At the TASK level, a Si monovacancy near the interface between SiO₂ and Si(111) (3.8 Å deep on the Si side of interface 2, 4 Si bonds at the site) (remark: one site in one model; a nearby site is lower; a lower state of another sort isn't counted; includes a wider rearrangement of the stack; the defect moves or rebonds away from this site; the same calculation in HSE06 missed its lab check) shows a transition level above valence band of Si (0/-1) of 0.68 eV.
At the TASK level, an O vacancy with added NH near the interface of HfO2/SiO2 on Si(001) (model 2) (0.0 Å into the Si from interface 1, the upper (001) face of Si against SiO2) (remark: one site in one model; one charge is only metastable; the passivant doesn't stay bonded at the defect; the same calculation in HSE06 missed its lab check) shows a transition level above valence band of Si (+1/0) of -1.59 eV, a transition level above valence band of Si (0/-1) of 2.69 eV, a transition level above valence band of Si (0/-2) of 1.89 eV and a transition level above valence band of Si (-1/-2) of 1.09 eV.
According to HSE, substitutional Sn on the Si site near the Si(001) surface covered with Si₄O₅N₂ (site with 1 N and 3 O neighbors in amorphous Si₄O₅N₂, 1.2 Å away from interface 2) (remark: one site in one model; a metastable level; includes a wider rearrangement of the stack; this method missed its lab check) has a transition level above valence band of Si (-1/-2) of 0.71 eV, a transition level below conduction band of Si (-1/-2) of 0.42 eV, a transition level above valence band of amorphous Si4O5N2 (-1/-2) of 2.96 eV and a transition level below conduction band of amorphous Si4O5N2 (-1/-2) of 3.04 eV.
At the HSE level, O interstitial close to the Si(001)/HfO₂ interface (0.6 Å into the Si from interface 2, the lower (001) face of Si against HfO2, bonded to 2 Si at charge 0, bonded to 1 Hf + 1 Si at charge -2) (remark: one site in one model; a metastable level; includes a wider rearrangement of the stack; its rebonding leaves an atom further out short of a bond; the defect moves or rebonds away from this site; its depth differs with its charge; this method missed its lab check) shows a transition level above valence band of Si (-1/-2) of 1.12 eV, a transition level below conduction band of Si (-1/-2) of 0.01 eV, a transition level above valence band of amorphous HfO2 (-1/-2) of 3.98 eV and a transition level below conduction band of amorphous HfO2 (-1/-2) of 1.57 eV.
At the TASK level, interstitial H near the interface of Hf0.5Zr0.5O2/SiO2 on Si(001) (3.1 Å into the amorphous Hf0.5Zr0.5O2 from interface 2, the first interface of SiO2 with Hf0.5Zr0.5O2, bonded to 1 O at charge +1, bonded to 2 Hf + 1 Zr at charge -1) (remark: one site in one model; one charge is only metastable; the glass itself may hold the carrier; the H stays a proton, with its electrons on the stack's own atoms; the same calculation in HSE06 missed its lab check) shows a transition level above valence band of Si (+1/0) of 1.44 eV.